Formula, Space group, Method, Phonon-limited resistivity at 300 K along the best direction in r2SCAN [μΩ cm], Ratio of the highest to the lowest resistivity by direction in r2SCAN, Phonon-limited resistivity at 77 K by Ziman's formula in r2SCAN [μΩ cm], Rise of the phonon-limited resistivity with temperature at 300 K in r2SCAN [% per K], Drude lifetime of the electrons at 300 K in r2SCAN [fs], Plasma energy in r2SCAN [eV]
tetragonal Ru₂YSi₂, I4/mmm, r²SCAN, 11.23, 1.67, 2.05, 0.383, 14.6, 4.68